Computed values

Ba2Cd in I4/mmm, (110) surface, 14.8 Å film / PBEsol+SOC / electronic density of states near the Fermi level (within about 0.2 eV): 1.143 states/eV per atom
PtIn₅ intermetallic in I4/mcm, tetragonal, (100) surface, 7.0 Å film / HISS / electronic density of states near the Fermi level (within about 0.2 eV): 0.333 states/eV per atom